Calculated properties

With r²SCAN, we obtain for an O vacancy with added 2 H near the interface of SiO2 on the polar faces of 4H-SiC (0.9 Å into the amorphous SiO2 from interface 1, the Si face, (0001), of 4H-SiC against SiO2) (remark: one site in one model; shallow levels aren't counted; the passivant doesn't stay bonded at the defect) a most stable defect charge state at the valence-band edge of 4H-SiC of 2 e and a stable charge q for a Fermi energy at the 4H-SiC conduction-band edge of 0.00 e.